- Sr6TeSe2I6 (C2/m, #12): r²SCAN+D3(BJ) (remark: doubtful) conduction-band effective mass 0.70 m_e
- YHfCu4 (P4/mmm, #123): r2SCAN meta-GGA density of electronic states g(E) within roughly 0.4 eV on either side of the Fermi level 0.363 states/eV per atom
- ordered Mg0.5Cd0.5S0.5Se0.5 (1 1 0) surface (Pmn2_1, #31), film thickness 10.8 Å: sX-LDA calculated band gap Eg 2.57 eV
- germanium-I, Zn substitutional, 1/54 substitution: r2SCAN meta-GGA density of electronic states g(E) within roughly 0.4 eV on either side of the Fermi level 0.097 states/eV per atom